Compound, Space group, System, Functional, Remark, Result
orthorhombic HfNb₆C₂N₅, Imm2, -, r2SCAN+SOC, -, theoretical electronic band gap 0.00 eV
tetragonal Sr₂PtZn₃Ga₄, P4̄m2, -, PET-OMat-S (machine-learned potential), -, enthalpy of formation -0.46 eV/atom
tetragonal PSO, I4/mmm, -, DFT (PBEsol), -, enthalpy of formation -0.30 eV/atom
tetragonal Ti₂ZnGa, P4/mmm, "+3.6% biaxial strain in the (001) plane, other dimensions held", rSCAN, doubtful, average v_F 2.457 10⁵ m/s
tetragonal Sr₃Ga₂Se₆, I4/mmm, -, vdW-DF, -, cell volume per atom 30.1 Å³/atom
monoclinic Pt₂CuAgGa₄, Pm, -, MACE-MPA-0 (machine-learned potential), -, incompressibility 88 GPa
trigonal Al₂TeO₆, P3̄1m, -, DFT (PBEsol), -, theoretical minimum vertical band gap 1.650 eV
tetragonal Y₃Ru₂Al, P4/mmm, -, r2SCAN meta-GGA, -, density of states within about 0.2 eV of the Fermi energy 0.512 states/eV per atom; Hill-averaged shear modulus G_H 46.48 GPa; aggregate Young's modulus Y (VRH) 119.7 GPa; elastic constant C11 174.3 GPa; elastic constant C12 57.33 GPa; elastic constant C13 65.40 GPa